{"compound": "glassy InGaZnO₄", "system": "Zn atom (bonded to 4 O; 3.62 Å from the defect) at interstitial H (charge -1; as a hydroxyl; nearest metals Ga at 2.3 Å, In at 2.8 Å, In at 2.9 Å, In at 3.2 Å and In at 3.3 Å)", "method": "r²SCAN", "remark": "not checked against measurements; a learned potential made the glass; it may ionize in a larger cell; metals trap two of the electrons, and in HSE06 such forms are almost never as stable as charge +1; without the cell's charged background, about 0.2 eV higher per unit of positive charge; with the core hole its sign may differ", "initial-state Zn 1s binding energy relative to the average for zinc in the defect-free film [eV]": -0.18, "initial-state Zn 1s core-level binding energy shift relative to the same atom in the defect-free structure [eV]": -0.14}